Task: estimate the RPBE result for B diffusion along the Σ3 (110) twist grain boundary in bcc W (remark: the same calculation in r2SCAN missed its lab check).
Answer: segregation energy relative to the most stable site in bulk W (negative = favourable) -1.50 eV